* 2-atom Al cluster on the Mo(110) surface, lowest form found, unreacted with the surface: RPBE (remark: the same calculation in r2SCAN+rVV10 missed its lab check) binding energy per atom against isolated adatoms (positive if bound) 0.16 eV, energy to detach one atom as an isolated adatom 0.32 eV, energy per atom relative to the bulk metal -0.54 eV, binding energy per atom against free atoms (positive if bound) 3.70 eV
* amorphous SiO2 with a methylated surface, used as a model of SiOCH, having 2.8 Si-CH3 and 1.4 OH per square nanometer, reaction OH* + OctPO3H2 → C8H18O3P* + H2O (OctPO3H2 = octylphosphonic acid), 2.90 nm² cell: optB88-vdW//r2SCAN+rVV10 (remark: not checked against measurements; one patch of a glass that a learned potential made; the slab may have a lower form) reaction energy (from the separated reactants to the adsorbed products) -1.22 eV, reaction energy (from the separated reactants to the separated products) -0.69 eV, desorption energy of the gaseous product 0.52 eV
* *SiN(C(CH3)(NCH3))(CH3) dissociation to *Me-amd + *Si on Ru(10-11), Me-amd: N,N'-dimethylacetamidinate: r2SCAN+rVV10//rev-vdW-DF2 (remark: not checked against measurements) reaction energy (each species adsorbed separately) -0.43 eV
* 4H-SiC, Ag_i defect, in the lowest form on its migration path: r2SCAN meta-GGA (remark: a rival form or path lies close; not checked against measurements) lowest principal value of the elastic dipole (positive if it expands the crystal) (charge +1, Fermi level at the valence band top) 22.4 eV, middle principal value of the elastic dipole (positive if it expands the crystal) (charge +1, Fermi level at the valence band top) 29.3 eV, highest principal value of the elastic dipole (positive if it expands the crystal) (charge +1, Fermi level at the valence band top) 29.3 eV
* Ga-substituted wurtzite Al0.67Sc0.33N (33.3% cation-site substitution), stress-free, one quasi-random Sc16Al16Ga16N48 cell: r2SCAN+rVV10 effective coordination number of N 3.8, mean bond length of N 1.967 Å
* α-Al2O3 [R-3c, #167], Zr_Al defect, charge 0, spin 1/2, about C1 symmetry, nucleus: Al with 6 O at 1.83 to 1.98 Å, 3.64 Å from the atom with the most spin: r2SCAN on HSE06 geometries quadrupole coupling eQVzz/h of ²⁷Al -3.04 MHz, net spin on the atom (in its Voronoi cell) 0.004 electrons
* otherwise clean Si(001)-2×1 with one Ge atom replacing the atom at the nearest equivalent top site not bonded to the site, reaction SiH3* → SiH2* + H* (decomposition of an adsorbed fragment; the group's H moves to a surface Si atom that is three or more bonds from its site, and its Si atom bonds to a surface Ge atom that is two bonds from its site) at the two atoms of one dimer (Si-SiH3 and Si-H), 2.36 nm² cell: transition-state theory on rev-vdW-DF2//r2SCAN+rVV10 (remark: r2SCAN+rVV10 missed its lab check on barriers; a spin crossing wasn't calculated; a structure isn't fully relaxed) log10 of the rate constant of crossing the barrier in s⁻¹ (400 °C) 5.4, log10 of the rate constant of crossing the barrier in s⁻¹ (600 °C) 7.0, log10 of the rate constant of crossing the barrier in s⁻¹ (800 °C) 8.1, log10 of the rate constant of crossing the barrier in s⁻¹ (1000 °C) 8.8
* monoclinic ZrO2 [P21/c], Si on Zr's site, charge +1, spin 1/2, about C1 symmetry, nucleus: Zr with 7 O at 2.03 to 2.29 Å, 2.12 Å from the atom with the most spin: HSE06 hybrid DFT (remark: the isotropic part lacks core polarization) axial ⁹¹Zr hyperfine coupling b (A∥ = a + 2b) 0.64 MHz
* O atom loss from gas-phase SOCl⁻ to give SCl⁻: ωB97M-V//ωB97X-D3(BJ) (remark: not checked against measurements; a ground state's spin is unsure) dissociation energy at 0 K 4.10 eV
* Cu(Me-amd) adsorbed on Al-terminated θ-CuAl2(001), Me-amd: N,N'-dimethylacetamidinate: rev-vdW-DF2 (remark: some starts fell apart, so it may be short-lived) shortest bond from adsorbate Cu to surface Cu 2.33 Å, shortest bond from adsorbate Cu to surface Al 2.51 Å, shortest bond from adsorbate N to surface Al 1.95 Å, Cu-N bond length within the adsorbate 1.90 Å, longest C-N bond length within the adsorbate 1.46 Å, C-C bond length within the adsorbate 1.51 Å
* amorphous In-Ga mixed oxide with a molar In-to-Ga ratio of 1:5, O atom (bonded to 1 In and 2 Ga; 3.04 Å from the defect) at interstitial H (charge -1; as a hydroxyl; nearest metals Ga at 2.4 Å, Ga at 2.4 Å, In at 2.5 Å, In at 2.6 Å and Ga at 3.0 Å): LAK on r2SCAN geometries (remark: such values missed their lab check; a learned potential made the glass; metals trap two of the electrons, and in HSE06 such forms are almost never as stable as charge +1) quadrupole coupling C_Q of ¹⁷O 5.64 MHz
* gas-phase reaction AsMe2(vinyl) → AsMe2 + vinyl: CCSD(T)//PBE0-D3(BJ) (remark: not checked against measurements) bond dissociation enthalpy at 298 K 308.7 kJ/mol